Q: What does r²SCAN give for neutral V_Ag (next to 2 S) in orthorhombic ordered AgTe0.5S0.5 in Cmc21 (32-atom supercell, referenced to the pure elements)?
A: The formation enthalpy is 0.1 eV.

Q: What does r²SCAN give for a neutral Cs-on-Rb antisite in CsRbC2 in Pnma (32-atom cell, from the pure elements)?
A: The formation enthalpy is 0.1 eV.

Task: estimate the PET-OMat-S (machine-learned potential) result for neutral V_Mo in tetragonal Ir2MnMo in P4/mmm (32-atom supercell, referenced to the pure elements).
Answer: formation enthalpy 2.2 eV

Q: What does r²SCAN give for neutral V_O (site 7 of 8) in triclinic CsH5P2O8 in P-1 (32-atom supercell, referenced to the pure elements)?
A: The formation enthalpy is 3.6 eV.

Task: estimate the r²SCAN result for neutral Cs_i in trigonal VNaCs2I6 in P-3m1 (30-atom supercell, referenced to the pure elements) (remark: doubtful: the cells may be in different spin or electronic states, so their differences needn't come from the stated change).
Answer: formation enthalpy -2.3 eV

Q: What does optB88-vdW give for a neutral Te-on-Nb antisite in ZrNbTe4 in P-3m1 (24-atom cell, from the pure elements) (remark: doubtful: it includes the strain energy of another functional's geometry)?
A: The formation enthalpy is 3.1 eV.

Task: estimate the PET-OMat-S (machine-learned potential) result for a neutral H interstitial in CsCl-type CaPd in Pm-3m (32-atom cell, Ca-rich).
Answer: formation enthalpy -0.5 eV

Q: What does LDA give for a neutral Sn-on-In antisite in In2SnMoO8 in Cmmm (24-atom cell, from the pure elements) (remark: doubtful: it includes the strain energy of another functional's geometry)?
A: The formation enthalpy is -0.7 eV.

Task: estimate the BLYP result for neutral V_Sr in tetragonal InSr2BaO in P4/mmm (30-atom supercell, referenced to the pure elements) (remark: doubtful: it includes the strain energy of another functional's geometry).
Answer: formation enthalpy 0.8 eV

Task: estimate the GGA-PBEsol result for neutral V_Ga in trigonal Al3GaPAs3 in P3m1 (32-atom supercell, referenced to the pure elements) (remark: doubtful).
Answer: formation enthalpy 3.4 eV

Task: estimate the LDA result for neutral V_In (site 2 of 2) in rhombohedral In2MgGeO6 in R3 (40-atom supercell, referenced to the pure elements) (remark: doubtful: it includes the strain energy of another functional's geometry).
Answer: formation enthalpy 9.5 eV

Q: What does GGA-PBEsol give for neutral Au_In (site 1 of 5) in trigonal SnIn5Au3 in P3m1 (36-atom supercell, referenced to the pure elements)?
A: The formation enthalpy is 0.4 eV.

Task: estimate the optB86b-vdW result for a neutral Zn interstitial in CdZn2Se3 in I-4m2 (30-atom cell, from the pure elements) (remark: doubtful: it includes the strain energy of another functional's geometry).
Answer: formation enthalpy 2.1 eV

Q: What does r²SCAN give for neutral Sn_Co in tetragonal SnCoLa5 in P4/mmm (28-atom supercell, referenced to the pure elements)?
A: The formation enthalpy is -1.8 eV.

Task: estimate the LDA result for neutral V_Ca in monoclinic CaB2S4 in Cc (42-atom supercell, referenced to the pure elements) (remark: doubtful: it includes the strain energy of another functional's geometry).
Answer: formation enthalpy 6.4 eV

Task: estimate the r2SCAN+D4+SOC result for a neutral Sb vacancy (site 4 of 5) in In3Ga4As2Sb5 in P1 (28-atom cell, from the pure elements) (remark: doubtful: it includes the strain energy of another functional's geometry).
Answer: formation enthalpy 2.9 eV

Q: What does SevenNet-l3i5 (machine-learned potential) give for a neutral Ni vacancy in NiAl5 in I4/mcm (48-atom cell, Ni-rich)?
A: The formation enthalpy is 2.5 eV.

Task: estimate the r²SCAN result for neutral V_Ge (4-fold site) in tetragonal ZnAu4Sr2Ge3 in P-4m2 (30-atom supercell, referenced to the pure elements).
Answer: formation enthalpy 1.1 eV

Q: What does r2SCAN+rVV10 give for a neutral Li interstitial in SiGe in Pmmn (32-atom cell, Ge-rich) (remark: doubtful: it includes the strain energy of another functional's geometry)?
A: The formation enthalpy is 0.2 eV.

Q: What does GGA-PBEsol give for neutral V_Pt (5-fold site) in tetragonal Pt3CrY2Si4 in P-4m2 (30-atom supercell, referenced to the pure elements)?
A: The formation enthalpy is 2.8 eV.

Task: estimate the r²SCAN result for neutral In_Ga (next to 4 Sb) in monoclinic Ga3In3AsSb5 in Cm (36-atom supercell, referenced to the pure elements).
Answer: formation enthalpy -0.1 eV

Q: What does SCAN+rVV10 give for neutral V_N (site 2 of 8) in triclinic Nb5Ta2HfN8 in P1 (32-atom supercell, referenced to the pure elements) (remark: doubtful: it includes the strain energy of another functional's geometry)?
A: The formation enthalpy is 3.2 eV.

Task: estimate the MACE-MPA-0 (machine-learned potential) result for neutral V_Te (site 1 of 3) in monoclinic SnGe4S2Te3 in Cm (30-atom supercell, referenced to the pure elements).
Answer: formation enthalpy 1.5 eV

Q: What does optPBE-vdW give for a neutral Sc-on-Zn antisite in Sc3ZnO in Pm-3m (40-atom cell, from the pure elements)?
A: The formation enthalpy is 2.2 eV.